{"formula": "VCd2AsO7", "sg": "Cm", "xc": "PBE0", "calculated VBM–CBM gap [eV]": 5.31}